We ran r2SCAN ΔSCF on r2SCAN+rVV10 geometries on a surface Al atom (bonded to 3 N; 2.0 Å below the adsorbate-free surface's top heavy atom) beside intact adsorbed SiH2Cl2 on AlN(0001) with a 3:4 ratio of adsorbed F to top-layer Al (θ = 1.00 nm⁻²) (remark: its lab check passed, but had no case like this; the slab has an unscreened polarization field; at best metastable, as a reacted form is lower; a bond of the surface opens) and found that its ΔBE_final(Al 2p3/2) vs. substrate peak is 0.21 eV.